r²SCAN predicts that La₃MgIn₁₂ [P4/mmm] has an energy of formation of -0.46 eV/atom.

r²SCAN gives TiNi9Zn2 [P4/mmm] a resistivity times mean free path along worst axis of 32.9 ×10⁻¹⁶ Ω m² and a spin polarisation of current of 9 %.

r²SCAN predicts that Hf2MoPd [P4/mmm] has a computed band gap with spin-orbit coupling of 0.00 eV.

r²SCAN+rVV10 gives CdInBr₃ [Pnma] a distance to the next valence band of 0.00 eV.

r²SCAN+rVV10 gives LaYC [Pmmn] a unscreened plasma energy of free electrons of 2.68 eV, a least unscreened plasma energy over polarisations of 1.83 eV, a lowest plasmon of 5.31 eV, a sunlight absorbed by an opaque piece of 57 %, a daylight through a 10 nm film of 35 % and a width of hyperbolic range of 0.00 eV.

r²SCAN predicts that Y₂B₄C [Immm] has a colour CIELAB (L*) of 68, a colour CIELAB (a*) of 7, a colour CIELAB (b*) of 1 and a colour CIELAB (C*) of 7.

r²SCAN+U gives SrFeSi₄O₁₀ [P4/ncc] a mean electron mass of 0.55 m_e.

r²SCAN predicts that Nb₆MoCo [I4/mmm] has a plasma frequency of 5.43 eV, a rms Fermi velocity of 5.33 ×10⁵ m/s, a resistivity times mean free path of 9.72 ×10⁻¹⁶ Ω m², a lowest plasma frequency of 4.29 eV, a highest plasma frequency of 5.92 eV and a resistivity times mean free path along best axis of 8.35 ×10⁻¹⁶ Ω m².

r²SCAN predicts that C49 hafnium disilicide [Cmcm] has a states at the Fermi level of 0.21 per eV per atom.

r²SCAN+rVV10 gives CoGa₂Se₄ [P3̄m1] a log moment slope with log volume of 0.47 and a hydrostatic bulk modulus of 38.4 GPa.

r²SCAN predicts that RbHoP₄O₁₂ [P2₁/c] has an energy of formation of -2.68 eV/atom.

r²SCAN+rVV10 predicts that C₁₄H₁₈N₂S₆ [P1̄] has an energy of formation of -0.05 eV/atom.

r²SCAN predicts that Cr₂Ru₂N [R3̄m] (remark: metallic, and in good metals electrons carry most of the heat) has a bulk over shear modulus of 1.42, a longitudinal sound speed of 6.90 km/s, a transverse sound speed of 4.16 km/s, a mean sound speed of 4.60 km/s, a Debye temperature of 611 K and a minimum lattice thermal conductivity of 1.7 W/(m K).

r²SCAN predicts that YNp₅P₆ [C2/m] has an energy of formation of -1.61 eV/atom.

r²SCAN+rVV10 gives Sb₄Te₃ [R3̄m] an interband ε2 (3 eV) of 13 and an interband ε2 (5 eV) of 3.4.

r²SCAN predicts that Lu₂Pd₂In [P4/mbm] has an absorption of a small sphere in water (400 to 700 nm) of 21 μm²/μm³ and an absorption of a small sphere in water (700 to 1350 nm) of 5.2 μm²/μm³.